According to DFT (PBEsol), randomly placed O atoms on N sites in TaN (P-6m2) (11.8 per 100 lattice sites, or 24% of the N sites) has a shortest O–O distance of 2.79 Å, a closest O···N contact of 2.84 Å, a closest O···Ta contact of 2.17 Å, a shortest N–N distance of 2.88 Å, a closest N···Ta contact of 2.16 Å and a shortest Ta–Ta distance of 2.79 Å.